Simulation summary

crystal, symmetry, functional, result
Al3B2Fe4, P4/mmm, r2SCAN, ρλ along the worst axis 43.4 ×10⁻¹⁶ Ω m²
BaNiO6Re, C2, r²SCAN+U, ΔEf -1.98 eV per atom